Calculated properties

compound  space group  system  theory  result  lab value
Ge₃Sn₄  P3̄m1  -  LDA  density of electronic states g(E) within roughly 0.2 eV on either side of the Fermi level 0.502 states/eV per atom  -
HfZr₂VN₄ (hafnium zirconium vanadium nitride)  Cm  -  HISS  maximum site-projected spin moment 2.039 Bohr magnetons  -
KRuO₃ (potassium ruthenium oxide)  R3̄  -  HSE06  calculated E_gap 0.0 eV  -
MnFe₂MgN (manganese iron magnesium nitride)  P4/mmm  -  PBEsol  atomic volume 11 Å3/atom  -
B2 FeCo  -  -  HSE06  density of electronic states g(E) within roughly 0.2 eV on either side of the Fermi level 0.160 states/eV per atom; spin polarisation of the electronic states near the Fermi level 46.52 %; maximum site-projected spin moment 3.288 Bohr magnetons  ordered moment 2.9 μB (for Fe)
intermetallic Co₃AgAl₄  P4/mmm  3 GPa  AM05  atomic volume 12 Å3/atom  -
intermetallic Mg₂Sc₂Hf  I4/mmm  -  PET-MAD-S 1.6 (machine-learned potential)  lowest zone-center optical phonon frequency (negative if imaginary) 93.84 cm^-1  -
TlYbF₃ (thallium ytterbium fluoride)  Pm3̄m  -  PBEsol  extinction coefficient at 193 nm 0.895  -
Ti5S4Se6  C2/m  C2/m order with 53% unlike pairs  rev-vdW-DF2  density of electronic states g(E) within roughly 0.4 eV on either side of the Fermi level 0.334 states/eV per atom  -
intermetallic ScCo₂Ga₄  R3̄m  cell parameters taken from ScIr₂Ga₄  HSE12s  calculated E_gap 0.0 eV  -
intermetallic Ru₅InAl₄  P4/mmm  -  MACE-MPA-0 (machine-learned potential)  single-crystal elastic constant C44 109.8 GPa; ν_VRH 0.258; isotropic aggregate VP 6.152 km s⁻¹; transverse wave speed cT in a polycrystalline solid 3.514 km s⁻¹; Debye temperature (elastic) 479.4 K  -
NaSeO4  P-1  -  N12-SX  calculated E_gap 5.3 eV  -